formula & symmetry & system & functional & remark & result \\
\hline
Al3YN4 & No. 8 & Nb_Al, ordered alloy structure, 2a position with 4 bonds to N averaging 1.95 Å in the host, growth conditions minimizing the defect formation energy, μ − μ(element) = -1.64 eV for Nb and -2.23 eV for Al & r2SCAN with HSE06 band edges & the host itself is unstable; the chemical potentials are unsure; not checked against measurements & formation energy at the VBM for charge state +2 -3.76 eV; formation energy at the VBM for charge state +1 -1.25 eV; formation energy at the VBM for charge state 0 1.64 eV; formation energy at the VBM for charge state -1 5.46 eV; formation energy at the VBM for charge state -2 9.80 eV; formation energy (EF = Eg/2) -0.05 eV \\
ZnTe & - & As_i, dopant-favourable growth limit, μ_As − μ_As(elemental) = 0 eV & r2SCAN+rVV10 with HSE06 band edges & a lower state may be missing; not checked against measurements & formation energy at the VBM for charge state +2 2.13 eV; formation energy at the VBM for charge state +1 2.08 eV; formation energy at the VBM for charge state -1 4.23 eV \\
rhombohedral Bi2Te3 & - & Ge_Te, 6c site with 3 Bi and 2 Te contacts averaging 3.36 Å, at the point in the growth window where the defect forms most readily, element-referenced μ(Ge) = 0 eV and μ(Te) = -0.45 eV & r2SCAN+rVV10 with HSE06 band edges & not checked against measurements & formation energy at the VBM for charge state -2 2.28 eV; formation energy (EF = Eg/2) 1.44 eV \\
luzonite Ga0.75Al0.25As & - & Sb_Al, ordered alloy, at the chemical-potential limit that minimizes the defect formation energy, μ_Sb = 0 eV and μ_Al = -1.25 eV referenced to the elements & r2SCAN with HSE06 band edges & not checked against measurements & formation energy at the VBM for charge state +2 0.01 eV; formation energy at the VBM for charge state +1 0.81 eV; formation energy at the VBM for charge state 0 2.07 eV; formation energy at the VBM for charge state -1 3.92 eV; formation energy at the VBM for charge state -2 5.78 eV; formation energy (EF = Eg/2) 1.65 eV \\
orthorhombic MoO3 & - & W_i, dopant-favourable growth limit, μ_W − μ_W(elemental) = -4.62 eV & r2SCAN+rVV10 with HSE06 band edges & a lower state may be missing; an unsure finite-size correction; not checked against measurements & formation energy at the VBM for charge state +6 -9.02 eV; formation energy at the VBM for charge state +5 -7.71 eV; formation energy (EF = Eg/2) 0.41 eV \\
Si2CN4 & Aea2 & Mo on C's site, with the pure elements as reservoirs & HSE06 & a hybrid suits this metal reservoir poorly; not checked against measurements & formation energy at the VBM for charge state -2 10.70 eV; formation energy at the VBM for charge state -3 15.60 eV \\
ordered Sc0.125Al0.875N & No. 8 & Ar_i, ordered phase of the alloy, optimal growth conditions for incorporation, Ar chemical potential 0 eV relative to its elemental reference & r2SCAN with HSE06 band edges & a lower state may be missing; the guest may have taken a host atom's site; an unsure finite-size correction; not converged with the cell's size; not checked against measurements & formation energy at the VBM for charge state +3 4.08 eV \\
CuAu-ordered Ga0.5Al0.5As & No. 115 & Fe_Al, ordered alloy, at the chemical-potential limit that minimizes the defect formation energy, μ_Fe = -0.04 eV and μ_Al = -1.07 eV referenced to the elements & r2SCAN with HSE06 band edges & not checked against measurements & formation energy at the VBM for charge state 0 0.94 eV; formation energy at the VBM for charge state -1 1.86 eV; formation energy at the VBM for charge state -2 3.80 eV; formation energy (EF = Eg/2) 0.94 eV \\
MgZn3Se4 & P-43m & interstitial Ar, an ordered alloy, in the growth that favours it most, with chemical potentials relative to the elements of 0 eV for Ar & r2SCAN with HSE06 band edges & a lower state may be missing; an unsure finite-size correction; not checked against measurements & formation energy at the VBM for charge state +3 2.60 eV \\
BiSbTe3 & No. 10 & Pt_Sb, ordered alloy, at the chemical-potential limit that minimizes the defect formation energy, μ_Pt = -1.14 eV and μ_Sb = -0.23 eV referenced to the elements & r2SCAN+rVV10 with HSE06 band edges & an unsure finite-size correction; not checked against measurements & formation energy at the VBM for charge state +1 1.02 eV; formation energy at the VBM for charge state 0 1.42 eV; formation energy at the VBM for charge state -1 1.76 eV; formation energy (EF = Eg/2) 1.32 eV \\
α-Al2O3 & - & C_i, dopant-favourable growth limit, μ_C − μ_C(elemental) = 0 eV & r2SCAN with HSE06 band edges & a lower state may be missing; an unsure finite-size correction; not checked against measurements & formation energy at the VBM for charge state +3 -2.88 eV \\
Al7BN8 & Cm & Bi on Al's site, an ordered alloy, on the 4b site with 4 N neighbours at a mean 1.88 Å, in the growth that favours it most, with chemical potentials relative to the elements of 0 eV for Bi and -2.23 eV for Al & r2SCAN with HSE06 band edges & the host itself is unstable; the chemical potentials are unsure; an unsure finite-size correction; not checked against measurements & formation energy at the VBM for charge state -4 25.34 eV \\
YAG (Al5Y3O12) & - & Cd_Al, substitutional 16a site bonded to 6 O, mean bond length at the site 1.92 Å, chemical-potential limit that minimises the formation energy, μ_Cd − μ_Cd(elemental) = -1.42 eV, μ_Al − μ_Al(elemental) = -6.85 eV & r2SCAN with HSE06 band edges & not converged with the cell's size; not checked against measurements & formation energy at the VBM for charge state -1 4.09 eV; formation energy (EF = Eg/2) 0.96 eV \\
corundum-type Ga2O3 & - & C_O, under the most favourable growth conditions for the dopant, Δμ_C = 0 eV and Δμ_O = -3.34 eV relative to the elemental phases & r2SCAN with HSE06 band edges & an unsure finite-size correction; not checked against measurements & formation energy at the VBM for charge state +6 -9.59 eV; formation energy at the VBM for charge state +5 -7.17 eV; formation energy (EF = Eg/2) 3.37 eV \\
ordered Hf0.5Zr0.5O2 & No. 65 & Ca_Hf, under the most favourable growth conditions for the dopant, Δμ_Ca = -5.74 eV and Δμ_Hf = -9.21 eV relative to the elemental phases & r2SCAN with HSE06 band edges & the host itself is unstable; the chemical potentials are unsure; not checked against measurements & formation energy at the VBM for charge state -2 5.20 eV; formation energy (EF = Eg/2) -0.10 eV \\
α-quartz GeO2 & - & Fe_i, dopant-favourable growth limit, μ_Fe − μ_Fe(elemental) = -0.33 eV & r2SCAN with HSE06 band edges & a lower state may be missing; an unsure finite-size correction; not checked against measurements & formation energy at the VBM for charge state +4 -6.13 eV; formation energy at the VBM for charge state +3 -6.65 eV \\
Al2SbAs & P-4m2 & Y on Al's site, an ordered alloy, in the growth that favours it most, with chemical potentials relative to the elements of -2.46 eV for Y and 0 eV for Al & r2SCAN+rVV10 with HSE06 band edges & not checked against measurements & formation energy at the VBM for charge state 0 2.02 eV; formation energy (EF = Eg/2) 2.02 eV \\
GeSi3 & P-4m2 & Ce substitutional on Ge, an ordered alloy, with chemical potentials relative to the elements of 0 eV for Ce and 0 eV for Ge & r2SCAN with HSE06 band edges & not converged with the cell's size; not checked against measurements & formation energy at the VBM for charge state +1 1.99 eV; formation energy at the VBM for charge state 0 2.46 eV; formation energy at the VBM for charge state -1 3.02 eV; formation energy at the VBM for charge state -2 4.52 eV; formation energy (EF = Eg/2) 2.45 eV \\
ordered Mg0.5Zn0.5Se & No. 115 & Mo_Mg, ordered alloy, at the chemical-potential limit that minimizes the defect formation energy, μ_Mo = 0 eV and μ_Mg = -1.81 eV referenced to the elements & r2SCAN+rVV10 with HSE06 band edges & not checked against measurements & formation energy at the VBM for charge state +2 -0.29 eV; formation energy at the VBM for charge state +1 0.91 eV; formation energy at the VBM for charge state 0 3.28 eV; formation energy at the VBM for charge state -1 5.50 eV; formation energy (EF = Eg/2) 2.38 eV \\
ordered In0.25Al0.75As & No. 215 & Ru_In, ordered alloy, at the chemical-potential limit that minimizes the defect formation energy, μ_Ru = -0.6 eV and μ_In = -0.41 eV referenced to the elements & r2SCAN with HSE06 band edges & not checked against measurements & formation energy at the VBM for charge state +2 2.12 eV; formation energy at the VBM for charge state +1 1.73 eV; formation energy at the VBM for charge state 0 2.66 eV; formation energy at the VBM for charge state -1 4.21 eV; formation energy at the VBM for charge state -2 6.10 eV; formation energy (EF = Eg/2) 2.66 eV \\
Dy2O3 & Ia-3 & Sb on Dy's site, on the 8a site with 6 O neighbours at a mean 2.28 Å, in the growth that favours it most, with chemical potentials relative to the elements of 0 eV for Sb and -5.45 eV for Dy & r2SCAN with HSE06 band edges & the guest's 4f shell is frozen; not checked against measurements & formation energy at the VBM for charge state +1 -1.24 eV; formation energy at the VBM for charge state 0 1.54 eV; formation energy (EF = Eg/2) 0.67 eV \\
zinc-blende ZnS & F-43m & Cr on Zn's site, in the growth that favours it most, with chemical potentials relative to the elements of -0.06 eV for Cr and -0.14 eV for Zn & r2SCAN with HSE06 band edges & not checked against measurements & formation energy at the VBM for charge state +2 -0.49 eV; formation energy at the VBM for charge state +1 -0.23 eV; formation energy at the VBM for charge state 0 0.98 eV; formation energy at the VBM for charge state -1 3.53 eV; formation energy (EF = Eg/2) 0.98 eV \\
hexagonal La2O3 & P-3m1 & interstitial Pd, in the growth that favours it most, with chemical potentials relative to the elements of 0 eV for Pd & r2SCAN with HSE06 band edges & a lower state may be missing; not checked against measurements & formation energy at the VBM for charge state -1 7.86 eV; formation energy at the VBM for charge state -2 11.74 eV \\
InAl3P4 & P-43m & Ag on In's site, an ordered alloy, in the growth that favours it most, with chemical potentials relative to the elements of 0 eV for Ag and -0.68 eV for In & r2SCAN with HSE06 band edges & not checked against measurements & formation energy at the VBM for charge state +1 1.83 eV; formation energy at the VBM for charge state 0 2.13 eV; formation energy at the VBM for charge state -2 4.35 eV \\
GaP & - & Bi_P, under the most favourable growth conditions for the dopant, Δμ_Bi = -0.05 eV and Δμ_P = -1.05 eV relative to the elemental phases & r2SCAN with HSE06 band edges & not checked against measurements & formation energy at the VBM for charge state 0 0.95 eV; formation energy at the VBM for charge state -2 6.21 eV; formation energy (EF = Eg/2) 0.95 eV \\
ordered GeSe0.75S0.25 & No. 2 & I_S, ordered alloy, at the chemical-potential limit that minimizes the defect formation energy, μ_I = -1.06 eV and μ_S = -0.6 eV referenced to the elements & r2SCAN+rVV10 with HSE06 band edges & not converged with the cell's size; not checked against measurements & formation energy at the VBM for charge state +1 0.83 eV; formation energy (EF = Eg/2) 1.55 eV \\
ordered Mg0.5Zn0.5O & No. 26 & Ru_i, ordered phase of the alloy, optimal growth conditions for incorporation, Ru chemical potential 0 eV relative to its elemental reference & r2SCAN with HSE06 band edges & a lower state may be missing; an unsure finite-size correction; not checked against measurements & formation energy at the VBM for charge state +4 -1.36 eV; formation energy at the VBM for charge state +3 -0.90 eV; formation energy at the VBM for charge state +2 0.28 eV; formation energy (EF = Eg/2) 4.14 eV \\
ordered Ga0.75Al0.25P & No. 215 & Cu_i, ordered phase of the alloy, optimal growth conditions for incorporation, Cu chemical potential 0 eV relative to its elemental reference & r2SCAN with HSE06 band edges & a lower state may be missing; not checked against measurements & formation energy at the VBM for charge state +1 0.41 eV; formation energy at the VBM for charge state 0 2.58 eV; formation energy (EF = Eg/2) 1.55 eV \\
α-GeSe & Pnma & Sc on Ge's site, in the growth that favours it most, with chemical potentials relative to the elements of -4.28 eV for Sc and 0 eV for Ge & r2SCAN+rVV10 with HSE06 band edges & not checked against measurements & formation energy at the VBM for charge state +1 0.86 eV; formation energy at the VBM for charge state 0 2.20 eV; formation energy at the VBM for charge state -1 3.31 eV; formation energy (EF = Eg/2) 1.54 eV \\
ordered Ga0.25Al0.75P & No. 215 & Zr_Al, ordered alloy, at the chemical-potential limit that minimizes the defect formation energy, μ_Zr = -2.08 eV and μ_Al = -0.45 eV referenced to the elements & r2SCAN with HSE06 band edges & not checked against measurements & formation energy at the VBM for charge state +1 1.17 eV; formation energy at the VBM for charge state -1 5.34 eV; formation energy (EF = Eg/2) 2.32 eV \\
α-AlF3 & No. 167 & Mn_i, dopant-favourable growth limit, μ_Mn − μ_Mn(elemental) = 0 eV & r2SCAN with HSE06 band edges & a lower state may be missing; the guest may have taken a host atom's site; not checked against measurements & formation energy at the VBM for charge state -1 15.28 eV \\
rhombohedral Bi2Se3 & No. 166 & C_Bi, under the most favourable growth conditions for the dopant, Δμ_C = 0 eV and Δμ_Bi = -1.09 eV relative to the elemental phases & r2SCAN+rVV10 with HSE06 band edges & not checked against measurements & formation energy at the VBM for charge state +1 2.75 eV; formation energy (EF = Eg/2) 3.16 eV \\